LaAlCO (space group P63mc, no. 186)
functional: vdW-DF2
cell volume per atom: 16.4 Å³/atom

InCu3O2 (space group R-3m, no. 166), P = 5 GPa
functional: r2SCAN
ρλ along the c-axis: 119.5 10⁻¹⁶ Ω m²

VNbC2 (space group P-6m2, no. 187)
functional: PBEsol
softest optical mode frequency at q = 0 (negative if unstable): 282.9 cm^-1
ρph(300 K) in the ab plane: 41.46 micro-ohm cm
ρc (phonon-limited, 300 K): 13.61 micro-ohm cm
electron-phonon interaction constant lambda: 1.147
mean free path of electrons at 300 K: 4.090 nm

BaCa (space group P4/mmm, no. 123)
functional: r2SCAN
resistivity ρ at 300 K: 94.8 micro-ohm cm

SrSO4 (space group I41/amd, no. 141), in the CaSO4 lattice
functional: HSE06+BSE
Eb^exc of the direct-exciton ground state: 1.174 eV
index of refraction at 589 nm (excitons included): 1.725
measured: unstrained SrSO4 (celestite, Pnma): refractive index = 1.63 (at 589 nm)

YHTeSe (space group Pm)
functional: LDA
ΔEf: -0.97 eV/atom

CoPd5 (space group P-62m), +2.25% biaxial strain in the (10-10) plane, other dimensions held
functional: PBEsol
softest optical mode frequency at q = 0 (negative if unstable): 91.56 cm^-1

Y2AsN (space group P4/mmm, no. 123), P = 2.5 GPa
functional: WC
softest optical mode frequency at q = 0 (negative if unstable): -164.8 cm^-1

K2AcScSe4 (space group P2/m)
functional: HSE06
ΔEf: -1.87 eV/atom

LaFClI (space group R3m, no. 160), (0001) in-plane biaxial strain of -0.75%
functional: HSE06+D3
computed lowest direct bandgap: 4.160 eV
E_strained − E_unstrained: 1.383 meV per atom
average in-plane stress (tensile positive): -0.956 GPa

Pt2IrAg (space group Pmmm, no. 47)
functional: r2SCAN
density: 18.62 g/cm3
average nearest-neighbor distance: 2.718 Å
unit-cell parameter a: 2.763 Å
unit-cell parameter b: 3.955 Å
cell length c: 5.633 Å
mean distance between the platinum site and the 12 closest atoms: 2.793 Å

CaLaCd2 (space group Fm-3m, no. 225)
functional: HSE06
ΔEf: -0.41 eV/atom

Nb4C2PS (space group P-6m2, no. 187)
functional: r2SCAN
ρph(300 K) in the ab plane: 28.05 micro-ohm cm
ρc (phonon-limited, 300 K): 52.72 micro-ohm cm
electron-phonon interaction constant lambda: 0.669
mean free path of electrons at 300 K: 4.425 nm

LaSc2In2N5 (space group Imm2, no. 44)
functional: r2SCAN
remark: doubtful
directionally averaged hole effective mass (harmonic mean): 0.544 m0

MgCdCu2 (space group I4/mmm, no. 139), in the MgAgCu2 lattice
functional: PBEsol
ρph(300 K) in the ab plane: 4.705 micro-ohm cm
ρc (phonon-limited, 300 K): 4.868 micro-ohm cm
electron-phonon interaction constant lambda: 0.258
mean free path of electrons at 300 K: 18.72 nm

Na3LuI6 (space group R3)
functional: PBEsol
directionally averaged hole effective mass (harmonic mean): 0.719 m0
Hill-averaged shear modulus GH: 5.84 GPa
E_VRH: 15.53 GPa
c11: 21.82 GPa
c12: 11.35 GPa

GaAl2N2P (space group Cm, no. 8), (100) in-plane biaxial strain of -1.2%
functional: r2SCAN
E_strained − E_unstrained: 3.878 meV per atom
average in-plane stress (tensile positive): -3.819 GPa

CsAg2Cl3 (space group Immm, no. 71)
functional: LDA
ΔEf: -1.09 eV/atom

Zn2GeTe4 (space group I-42m, no. 121), -0.75% [100] uniaxial strain
functional: HSE06
computed band gap: 1.34 eV

SrFe2Sb2 (space group P-3m1, no. 164)
functional: PBEsol
ΔEf: -0.12 eV/atom

SrCu2O3 (space group Cmmm, no. 65)
functional: SCAN
N(E) within ~0.4 eV of EF: 0.297 states/eV per atom

Sn4S5O (space group Cm, no. 8)
functional: r2SCAN+rVV10
mean interatomic distance between oxygen and its 3 nearest neighbouring atoms: 2.127 Å
mean interatomic distance between sulfur and its 3 nearest neighbouring atoms: 2.617 Å

HgMg3Se4 (space group P-43m)
functional: HSE06
remark: without LO-TO splitting
highest-frequency Γ mode without LO–TO splitting: 297 cm^-1

GaAlNSb (space group Pmc21, no. 26)
functional: HSE06
cell volume per atom: 18.3 Å³/atom

MgCdTe2 (space group R3m), -3% uniaxial strain along [0001], other dimensions held
functional: HSE06
computed band gap: 2.19 eV

Mo3S3Se2Te (space group Cm), -0.75% biaxial strain in the (001) plane
functional: rVV10
E_strained − E_unstrained: 1.491 meV per atom
average in-plane stress (tensile positive): -1.544 GPa

SrPbSe2 (space group R-3m, no. 166), in the CaPbSe2 lattice
functional: r2SCAN
average nearest-neighbor distance: 3.038 Å
mean distance between the strontium site and the 6 closest atoms: 3.037 Å

Ti4TaAg3Al2 (space group P4mm, no. 99)
functional: PBEsol
N(E) within ~0.2 eV of EF: 1.023 states/eV per atom
Hill-averaged shear modulus GH: 54.31 GPa
E_VRH: 143.6 GPa
c11: 190.7 GPa
c12: 99.87 GPa
c13: 110.8 GPa

CuCd2InS4 (space group I-42m)
functional: HSE06
softest optical mode frequency at q = 0 (negative if unstable): 63.60 cm^-1

Nb2PtS4Se2 (space group P3m1, no. 156)
functional: LDA
computed band gap: 0.00 eV

Zr6Al2GaC3 (space group C2/m), -3% biaxial strain in the (001) plane, other dimensions held
functional: PBEsol
N(E) within ~0.4 eV of EF: 0.453 states/eV per atom
E_strained − E_unstrained: 33.14 meV per atom
average in-plane stress (tensile positive): -11.03 GPa

Y2ScGaN4 (space group Pmmm, no. 47), in the Y2ScInN4 lattice
functional: M06-SX
computed band gap: 1.70 eV